DFT results

Q: What does DFT-PBEsol give for a (100) slab of low-temperature Ir2LaSi2 (d_slab = 4.1 Å)?
A: The work function is 4.1 eV.